{"compound": "silicon diffusion along the (11-24)[1-100] symmetric tilt grain boundary in hexagonal close-packed ruthenium", "method": "RPBE", "remark": "the same calculation in r2SCAN missed its lab check", "diffusion barrier of the Si_RuV_Ru pair along [1-100] [eV]": 1.98, "diffusion barrier of the Si_RuV_Ru pair along [22-4-3] [eV]": 1.35, "Si interstitial/interstitialcy migration energy, [1-100] direction [eV]": 2.45, "Si interstitial/interstitialcy migration energy, [22-4-3] direction [eV]": 2.03}